Calculated properties

monoclinic BiSb3Se3Te3 in Pm, sheet, 3-layer-thick film by revPBE+D3(BJ) (remark: doubtful) -> electron affinity (EA) 4.17 eV
monoclinic Ge3Si2C in Cm, V_Si^0 defect (next to 1 C), pure-element reservoirs, 36-atom supercell by DFT-PBE -> ΔEf 2.06 eV
α-CsHF2 in I4/mcm, (100) surface, 6.1 Å film by DFT-r2SCAN -> ionization potential 8.03 eV
(11-20) rhombohedral Ga2NP surface in R3m, film thickness 7.1 Å by DFT-PBE -> calculated bandgap energy 0.96 eV
triclinic Ga3AlAs4 in P1, V_As^0 defect (site 4 of 4), +1% biaxial strain in the (001) plane (cubic {311}), 32-atom supercell, referenced to the pure elements by DFT-PBEsol -> ΔEf 3.43 eV
NaLiB2O4 in Pc by SevenNet-l3i5 (machine-learned potential) -> bulk elastic modulus 36 GPa
monoclinic Li2Mo6P3Cl3 in Pm, V_Mo^0 defect (site 2 of 6), 28-atom supercell by PBE+D3(BJ) -> calculated E_LUMO − E_HOMO 0.000 eV
rhombohedral yttrium indium oxide in R32, V_In^0 defect, 30-atom supercell by DFT-r2SCAN -> cell spin magnetic moment 3 Bohr magnetons, largest single-site spin moment (m_max) 0.477 Bohr magnetons
(1 1 0) chalcopyrite copper aluminum disulfide surface, film thickness 7.6 Å by HSEsol -> calculated minimum direct energy gap 3.111 eV [measured: bulk CuAlS2 (I-42d): band gap 3.45 eV]
(11-20) hexagonal Sn2SbBr surface in P-6m2, film thickness 6.4 Å by DFT-HSE06 -> E_vac − EF 4.73 eV
trigonal In3Ga5N8 in P3m1, V_Ga^0 defect (site 1 of 5), 48-atom supercell by DFT-PBEsol (remark: doubtful: the moment doesn't fit the electron count, so bands are partly filled on this k-mesh) -> cell spin magnetic moment 2.788 Bohr magnetons, largest single-site spin moment (m_max) 0.441 Bohr magnetons
tetragonal lead(II) oxide in P4/nmm by rVV10 -> unit-cell parameter a 4.081 Å, c-axis lattice parameter 4.991 Å, density ρ 8.917 g/cm³, ⟨dNN⟩ 2.364 Å, average interlayer spacing 4.991 Å [measured: a = 3.976, c = 5.023 Å (tetragonal), density 9.13 g/cm³ (α)]
CaMgTe2 in P3m1, neutral Mg interstitial, under +1.2% of biaxial strain in the (0001) plane, 36-atom cell, from the pure elements by MACE-MPA-0 (machine-learned potential) -> ΔEf 1.49 eV
YScAs2 in P4/mmm by PET-MAD-S 1.6 (machine-learned potential) -> ΔEf -1.68 eV per atom
tetragonal ReMoO6 in P4mm, vanadium substitutional on molybdenum, substituted fraction x = 1/4 by DFT-PBEsol (remark: doubtful) -> energy of substitution -0.03 eV
monoclinic Ti6CN5 in P2/m by PET-MAD-S 1.6 (machine-learned potential) -> ΔEf -1.86 eV per atom
InScO3 in C2/m, (001) surface, 13.1 Å film by MACE-MPA-0 (machine-learned potential) -> surface energy σ 0.76 J/m2
monoclinic Hf2ZrSnO8 in Cm by DFT (LDA) (remark: doubtful: it includes the strain energy of another functional's geometry) -> ΔEf -3.40 eV per atom
Pt2SSe2Te in P3m1, sheet, 1 layer by PBE+D3(BJ) (remark: doubtful) -> ionization potential 4.65 eV
orthorhombic ZrTiNbN3 in Imm2, Zr_Nb^0 defect, pure-element reservoirs, 30-atom supercell by r²SCAN+rVV10 -> ΔEf -1.51 eV
(11-20) rhombohedral CdNiSe2 surface in R3m, film thickness 4.1 Å by DFT-r2SCAN -> density of states N(E) averaged over approximately EF ± 0.2 eV 0.450 states/eV per atom, spin polarisation in the vicinity of the Fermi level -6.48 %, largest single-site spin moment (m_max) 0.747 Bohr magnetons
magnesium iodide, V_I^0 defect in a sheet, 36-atom supercell, I-rich conditions by DFT-PBEsol -> ΔEf 3.43 eV
Zr2AlC MAX phase in P63/mmc by DFT-PBEsol -> ΔEf -0.72 eV per atom
SnGe2S3Se3 in P31m, sheet, 3 layers by PBE+D3(BJ) (remark: doubtful) -> electron affinity (EA) 5.33 eV
(1 0 0) tetragonal YSc2InN4 surface in I-4m2, film thickness 4.6 Å by PW91 -> calculated minimum direct energy gap 1.069 eV
(1 1 0) L21 NbRu2Al surface, film thickness 8.6 Å by DFT-PBEsol -> density of states N(E) averaged over approximately EF ± 0.2 eV 0.563 states/eV per atom
HgCd2S2Se in P3m1, (11-20) surface, 6.4 Å film by DFT-r2SCAN (remark: doubtful: it includes the strain energy of another functional's geometry) -> surface energy σ 0.37 J/m2
(11-20) wurtzite indium nitride surface, film thickness 7.1 Å by SevenNet-0 (machine-learned potential) -> surface energy σ 1.17 J/m2
monoclinic Y2Al4InGaN8 in C2/m by DFT (LDA) -> conduction-band effective mass 0.21 m₀
(1 0 1) tetragonal NiIn2 surface in I4/mcm, film thickness 4.2 Å by DFT-r2SCAN -> E_vac − EF 4.16 eV
Ga2SSe, sheet by DFT (LDA) -> calculated bandgap energy 1.84 eV
orthorhombic InGaAlAs3 in Imm2 by MACE-MPA-0 (machine-learned potential) -> bulk elastic modulus 62 GPa